Simulation summary

GaGe2SbTe6 (P312, no. 149) by r2SCAN+rVV10 → lattice thermal conductivity along a at 300 K by the Boltzmann equation in r2SCAN 1.53 W/(m K), lattice thermal conductivity along b at 300 K by the Boltzmann equation in r2SCAN 1.53 W/(m K), lattice thermal conductivity along c at 300 K by the Boltzmann equation in r2SCAN 0.68 W/(m K), free path beyond which half of the heat is carried at 300 K by the Boltzmann equation in r2SCAN 40.0 nm, mean lattice thermal conductivity with one isotope of each element at 300 K by the Boltzmann equation in r2SCAN 1.25 W/(m K), share of the heat-carrying phonons' scattering that is by four-phonon collisions at 300 K by the Boltzmann equation in r2SCAN 6.0 %
AlSiP (P3m1, no. 156) by r2SCAN+rVV10 → lattice thermal conductivity along a at 300 K by the Boltzmann equation in r2SCAN 92.27 W/(m K), lattice thermal conductivity along b at 300 K by the Boltzmann equation in r2SCAN 92.27 W/(m K), lattice thermal conductivity along c at 300 K by the Boltzmann equation in r2SCAN 75.72 W/(m K), free path beyond which half of the heat is carried at 300 K by the Boltzmann equation in r2SCAN 271.2 nm, mean lattice thermal conductivity with one isotope of each element at 300 K by the Boltzmann equation in r2SCAN 87.97 W/(m K), share of the heat-carrying phonons' scattering that is by four-phonon collisions at 300 K by the Boltzmann equation in r2SCAN 7.7 %
Zn2SiO4-III (Pnma, no. 62) by r2SCAN → lattice thermal conductivity along a at 300 K by the Boltzmann equation in r2SCAN 8.90 W/(m K), lattice thermal conductivity along b at 300 K by the Boltzmann equation in r2SCAN 12.67 W/(m K), lattice thermal conductivity along c at 300 K by the Boltzmann equation in r2SCAN 12.71 W/(m K), free path beyond which half of the heat is carried at 300 K by the Boltzmann equation in r2SCAN 113.8 nm, mean lattice thermal conductivity with one isotope of each element at 300 K by the Boltzmann equation in r2SCAN 11.76 W/(m K), share of the heat-carrying phonons' scattering that is by four-phonon collisions at 300 K by the Boltzmann equation in r2SCAN 8.6 %
cubic Co3Se4 by r2SCAN (remark: without scattering by spins) → lattice thermal conductivity along a at 300 K by the Boltzmann equation in r2SCAN 16.87 W/(m K), lattice thermal conductivity along b at 300 K by the Boltzmann equation in r2SCAN 16.87 W/(m K), lattice thermal conductivity along c at 300 K by the Boltzmann equation in r2SCAN 16.87 W/(m K), mean lattice thermal conductivity with one isotope of each element at 300 K by the Boltzmann equation in r2SCAN 17.64 W/(m K), lattice thermal conductivity in its best direction at 300 K by the Boltzmann equation in r2SCAN 16.87 W/(m K)
GaGe2Si4As (R3m, no. 160) by r2SCAN → lattice thermal conductivity along a at 300 K by the Boltzmann equation in r2SCAN 49.78 W/(m K), lattice thermal conductivity along b at 300 K by the Boltzmann equation in r2SCAN 49.78 W/(m K), lattice thermal conductivity along c at 300 K by the Boltzmann equation in r2SCAN 30.18 W/(m K), free path beyond which half of the heat is carried at 300 K by the Boltzmann equation in r2SCAN 287.5 nm, mean lattice thermal conductivity with one isotope of each element at 300 K by the Boltzmann equation in r2SCAN 47.54 W/(m K), share of the heat-carrying phonons' scattering that is by four-phonon collisions at 300 K by the Boltzmann equation in r2SCAN 7.0 %
Cs8AuTl6In5 intermetallic (C2/c, no. 15) by r2SCAN+rVV10 → lattice thermal conductivity along a at 300 K by the Boltzmann equation in r2SCAN 0.20 W/(m K), lattice thermal conductivity along b at 300 K by the Boltzmann equation in r2SCAN 0.21 W/(m K), lattice thermal conductivity along c at 300 K by the Boltzmann equation in r2SCAN 0.21 W/(m K), free path beyond which half of the heat is carried at 300 K by the Boltzmann equation in r2SCAN 20.8 nm, mean lattice thermal conductivity with one isotope of each element at 300 K by the Boltzmann equation in r2SCAN 0.21 W/(m K), share of the heat-carrying phonons' scattering that is by four-phonon collisions at 300 K by the Boltzmann equation in r2SCAN 11.5 %
lithium tantalum niobium oxide Li2TaNbO6 (R3, no. 146) by r2SCAN → lattice thermal conductivity along a at 300 K by the Boltzmann equation in r2SCAN 4.42 W/(m K), lattice thermal conductivity along b at 300 K by the Boltzmann equation in r2SCAN 4.42 W/(m K), lattice thermal conductivity along c at 300 K by the Boltzmann equation in r2SCAN 5.87 W/(m K), free path beyond which half of the heat is carried at 300 K by the Boltzmann equation in r2SCAN 20.5 nm, mean lattice thermal conductivity with one isotope of each element at 300 K by the Boltzmann equation in r2SCAN 4.92 W/(m K), share of the heat-carrying phonons' scattering that is by four-phonon collisions at 300 K by the Boltzmann equation in r2SCAN 7.0 %
ordered InSb0.5P0.5 (I-42d, no. 122) by r2SCAN+rVV10 → lattice thermal conductivity along a at 300 K by the Boltzmann equation in r2SCAN 13.57 W/(m K), lattice thermal conductivity along b at 300 K by the Boltzmann equation in r2SCAN 13.57 W/(m K), lattice thermal conductivity along c at 300 K by the Boltzmann equation in r2SCAN 12.81 W/(m K), free path beyond which half of the heat is carried at 300 K by the Boltzmann equation in r2SCAN 387.4 nm, mean lattice thermal conductivity with one isotope of each element at 300 K by the Boltzmann equation in r2SCAN 13.36 W/(m K), share of the heat-carrying phonons' scattering that is by four-phonon collisions at 300 K by the Boltzmann equation in r2SCAN 16.9 %
CsSnBi intermetallic (Cmc21, no. 36) by r2SCAN → lattice thermal conductivity along a at 300 K by the Boltzmann equation in r2SCAN 0.19 W/(m K), lattice thermal conductivity along b at 300 K by the Boltzmann equation in r2SCAN 0.17 W/(m K), lattice thermal conductivity along c at 300 K by the Boltzmann equation in r2SCAN 0.23 W/(m K), free path beyond which half of the heat is carried at 300 K by the Boltzmann equation in r2SCAN 6.3 nm, mean lattice thermal conductivity with one isotope of each element at 300 K by the Boltzmann equation in r2SCAN 0.20 W/(m K), share of the heat-carrying phonons' scattering that is by four-phonon collisions at 300 K by the Boltzmann equation in r2SCAN 19.0 %
johachidolite (CaAlB3O7) by r2SCAN → lattice thermal conductivity along a at 300 K by the Boltzmann equation in r2SCAN 8.86 W/(m K), lattice thermal conductivity along b at 300 K by the Boltzmann equation in r2SCAN 10.96 W/(m K), lattice thermal conductivity along c at 300 K by the Boltzmann equation in r2SCAN 10.46 W/(m K), free path beyond which half of the heat is carried at 300 K by the Boltzmann equation in r2SCAN 21.7 nm, mean lattice thermal conductivity with one isotope of each element at 300 K by the Boltzmann equation in r2SCAN 10.24 W/(m K), share of the heat-carrying phonons' scattering that is by four-phonon collisions at 300 K by the Boltzmann equation in r2SCAN 11.1 %
ordered SnAs1.5P0.5 (Pbam, no. 55) by r2SCAN+rVV10 → lattice thermal conductivity along a at 300 K by the Boltzmann equation in r2SCAN 2.92 W/(m K), lattice thermal conductivity along b at 300 K by the Boltzmann equation in r2SCAN 1.07 W/(m K), lattice thermal conductivity along c at 300 K by the Boltzmann equation in r2SCAN 17.94 W/(m K), free path beyond which half of the heat is carried at 300 K by the Boltzmann equation in r2SCAN 50.7 nm, mean lattice thermal conductivity with one isotope of each element at 300 K by the Boltzmann equation in r2SCAN 7.64 W/(m K), share of the heat-carrying phonons' scattering that is by four-phonon collisions at 300 K by the Boltzmann equation in r2SCAN 8.3 %
Gd6WO12 (R-3) by r2SCAN (remark: without scattering by spins) → lattice thermal conductivity along a at 300 K by the Boltzmann equation in r2SCAN 3.64 W/(m K), lattice thermal conductivity along b at 300 K by the Boltzmann equation in r2SCAN 3.64 W/(m K), lattice thermal conductivity along c at 300 K by the Boltzmann equation in r2SCAN 4.78 W/(m K), mean lattice thermal conductivity with one isotope of each element at 300 K by the Boltzmann equation in r2SCAN 4.03 W/(m K), lattice thermal conductivity in its best direction at 300 K by the Boltzmann equation in r2SCAN 4.78 W/(m K)